DFT results

A C atom (bonded to H and 2 C, and to Si of the surface) of intact adsorbed MgCp2 on surface of dried amorphous SiO2, with exposed Si atoms under strain and 1.4 free OH per square nanometre (adsorbed at an areal density of 0.69/nm²) was studied in PBEsol ΔSCF on r2SCAN+rVV10 geometries (remark: not checked against measurements; one small patch, and a learned potential made the glass; the surface is metastable, as it has a lower form; partly dissociated, with a bond stretched by over 18%; at best metastable, as a reacted form is lower), where its C 1s core-level shift with respect to C bound to H, 2 C and Mg in gas-phase magnesocene equals 0.71 eV.
A C atom (bonded to F and 2 C, and to Hf of the surface) of intact adsorbed hexafluorobutadiene on clean monoclinic HfO2(001) slab (adsorbed at an areal density of 0.95/nm²) was studied in HSE06 ΔSCF on r2SCAN+rVV10 geometries (remark: not checked against measurements; the surface is metastable, as it has a lower form; at best metastable, as a reacted form is lower; a bond of the surface opens), where its carbon 1s core-level binding-energy shift relative to carbon bonded to 2 carbon and F in gaseous C4F6 equals -2.25 eV.
A C atom (in C2H5O; bonded to 3 H and C) of reacted EtOH (split into C2H5O (on Al) and H (on O)) on bare amorphous Al2O3 (coverage 0.90 per nm²) was studied in HSE06 ΔSCF on r2SCAN+rVV10 geometries (remark: not checked against measurements; one small patch, and a learned potential made the glass; other products may be lower), where its ΔEB(C 1s) vs. CH3CH2OH(g) (C atom bonded to 3 H atoms and to C) equals -0.80 eV.